Crystal, Case, Method, Remark, QCC C_Q for In-115 [MHz]
a-InGaZnO4 at a low density of 5.24 g/cm³, "In atom (bonded to 5 O; 3.75 Å from the defect) at an O vacancy (charge 0; the missing O was bonded to 2 Ga and 1 Zn; nearest metals Zn at 1.4 Å, Ga at 1.7 Å, Ga at 2.8 Å, Ga at 3.6 Å and In at 3.7 Å)", LAK on r²SCAN geometries, "such values missed their lab check, which had only other elements; a learned potential made the glass", 219